Computed values

HISS predicts that a (100)-oriented Ga2Ti2Hf surface (P4/mbm, #127) (3.6 Å thick film) (remark: doubtful: it includes the strain energy of another functional's geometry) has a surface energy of 2.31 J/m2.
r2SCAN+SOC predicts that Y substituting for Rh in TiRh3 (Pm-3m) (1 in 24) has a density of states within about 0.4 eV of the Fermi level of 0.800 states/eV per atom.
r²SCAN predicts that a Se atom occupying a Cl lattice site (Se_Cl) in PuCs2Cl6 (P-3m1, #164) (1 of 18 replaced) (remark: doubtful: the cell isn't fully relaxed) has a substitution energy of 2.25 eV.
r²SCAN gives neutral In on the Al site (In_Al) (site 4 of 4) in Al2In2N3Sb (Pm, #6) (32-atom supercell, referenced to the pure elements) a formation energy of 2.41 eV.
LDA gives Au substituting for Al in B2 CoAl (Pm-3m) (1 in 16) a density of states within about 0.4 eV of the Fermi level of 0.509 states/eV per atom.
SCAN+rVV10 gives a (10-10)-oriented Pt2Sc3 surface (P-3m1, #164) (3.9 Å thick film) a work function of 3.56 eV.
AM05 predicts that In substituting for Al in BiRu2AlO6 (R3) (1 in 4) has a density of states within about 0.4 eV of the Fermi level of 0.595 states/eV per atom, a spin polarisation near the Fermi level of -31.82 %, a net spin moment of the cell of 7.374 μB and a largest spin moment on one atom of 0.746 μB.
AM05 gives a Zr atom occupying a Ga lattice site (Zr_Ga) in GaCr2C MAX phase (P63/mmc, #194) (1 of 8 replaced) a density of states within about 0.4 eV of the Fermi level of 0.845 states/eV per atom.
TASK predicts that a neutral H interstitial (H_i) in ZnCdMg6O8 (Cmmm, #65) (supercell of 32 atoms) has a computed widest gap near the Fermi level of 2.653 eV and a computed gap between filled and empty levels of 0.000 eV.
PBEsol gives a (010)-oriented CuFrAs surface (C2/m, #12) (4.1 Å thick film) a computed band gap of 0.00 eV.
PBEsol gives AlGa3Ag (P63mc, #186) a formation energy of -0.01 eV/atom.
PBEsol gives a (101)-oriented Zn5Pd4Hf surface (P4/mmm, #123) (9.1 Å thick film) a density of states within about 0.2 eV of the Fermi level of 0.516 states/eV per atom.
PBEsol gives Ru4Co3Au2 (Fmm2) (remark: not the ground state) a density of states within about 0.4 eV of the Fermi level of 1.222 states/eV per atom, a spin polarisation near the Fermi level of -5.95 %, a largest spin moment on one atom of 1.591 μB and an energy of mixing from Ru4Au5 and Ru4Co5 in the I4/mmm structure of 47.18 meV/atom.
MACE-MPA-0+D3(BJ) (machine-learned potential) gives a neutral Se-on-S antisite (site 3 of 4) in W3MoS4Se2Te2 (P3m1) (48-atom cell, from the pure elements) a formation energy of 0.41 eV.
PBEsol gives Mo2TaBC (Pmc21, #26) a volume of 11.4 Å³/atom.
r²SCAN predicts that a (010)-oriented NiRb2S2 surface (Immm, #71) (10.7 Å thick film) has a mean distance to the nearest neighbour of 2.629 Å, a distance between the film's outermost nuclei of 9.922 Å and a shortest distance between two atoms of 2.249 Å.